Computed values

When ordered Ba0.5Sr0.5Cl2 (space group P4/mmm, No. 123) (superlattice with a 1 + 1 repeat) is calculated with GW (G₀W₀@PBE), the calculated electronic band gap is 7.4 eV.

When TaNbC2 (space group P-6m2) is calculated with DFT-PBE, the cell parameter a is 3.712 Å, the lattice constant c is 4.426 Å, the density ρ is 9.364 g cm⁻³, the avg. NN distance r_NN is 2.143 Å and the avg. distance from Ta to its 5 NNs is 2.171 Å.

We ran DFT-PBEsol on Ni3Co3N2 (space group P321, No. 150) (superlattice with a 1 + 1 repeat) and found that its density ρ is 8.479 g cm⁻³, its avg. NN distance r_NN is 1.847 Å, its cell parameter a is 4.479 Å, its lattice constant c is 4.293 Å, its avg. distance from Ni to its 2 NNs is 1.879 Å and its avg. distance from Co to its 2 NNs is 1.827 Å.

When Mg3Sb2As2P2 (space group P-42m) (2 + 2 superlattice) is calculated with PET-OMAD-S (machine-learned potential), the E_f is -0.1 eV/atom.